Computed values

Calculations on La4P2SeCl in P2/m with r²SCAN+rVV10 yield an average QTAIM atomic volume of La of 23.5 Å3, an average QTAIM atomic volume of P of 31.3 Å3, an average QTAIM atomic volume of Se of 34.0 Å3 and an average QTAIM atomic volume of Cl of 28.1 Å3.
With r2SCAN, we obtain for RuRh9Pt2 in P4/mmm an average QTAIM atomic volume of Ru of 13.4 Å3, an average QTAIM atomic volume of Rh of 13.6 Å3 and an average QTAIM atomic volume of Pt of 15.8 Å3.
Calculations on CuZnI3 in P-1 with r²SCAN+rVV10 yield an average QTAIM atomic volume of Cu of 15.1 Å3, an average QTAIM atomic volume of Zn of 14.9 Å3 and an average QTAIM atomic volume of I of 43.5 Å3.
Calculations on Ba3TeO6 in Fm-3m with r2SCAN yield an average QTAIM atomic volume of Ba of 24.2 Å3, an average QTAIM atomic volume of Te of 8.3 Å3 and an average QTAIM atomic volume of O of 15.3 Å3.